DFT results

r²SCAN with HSE06 band edges predicts that the Bi self-interstitial (Biᵢ) in antiperovskite BiMg₃N (in the growth limit that most favours this defect) (remark: further charges may be stable) has a defect formation enthalpy with the Fermi energy at midgap of 6.65 eV.

r²SCAN with HSE06 band edges predicts that Cl incorporated on the O sublattice (ClO) in KTP-type KSnO₅P (4a (0.24, 0.54, 0.68), allowed μ_i giving the lowest defect ΔH_f) has a defect formation enthalpy with the Fermi energy at midgap of 0.76 eV.

r²SCAN with HSE06 band edges gives interstitial O in rutile HfO2 [P42/mnm] (in the growth that favours it most) a defect formation enthalpy with the Fermi energy at midgap of 1.21 eV.

r²SCAN with HSE06 band edges predicts that Ho incorporated on the La sublattice (HoLa) in LaSeF [P6₃/mmc, No. 194] (in the growth limit that most favours this defect) has a defect formation enthalpy with the Fermi energy at midgap of 0.49 eV.